Simulation summary

When LuLiO$_2$ in #141 (+0.75% (110) biaxial strain) is calculated with HSE06, the calculated VBM–CBM gap is 5.7 eV.
When C$_{14}$H$_8$S$_6$ in #14 (at 3 GPa) is calculated with HSE06+D3(BJ) (remark: doubtful: the cell isn't fully relaxed), the CBM effective mass is 1.55 m_0.
We ran r2SCAN on MnCd$_6$Te$_7$ in #160 and found that its volume is 35 A^3/atom.
We ran PBEsol on LiAg2MoO3F3 in R3 and found that its enthalpy of formation is -1.8 eV per atom.